Calculated properties

In5AlN6 (P-4m2, #115) by DFT (r2SCAN) => density 6.487 g/cc, average nearest-neighbor distance ⟨dNN⟩ 2.102 Å, cell length a 3.451 Å, c-axis length 14.72 Å, average distance from the N site to its 4 nearest neighbors 2.121 Å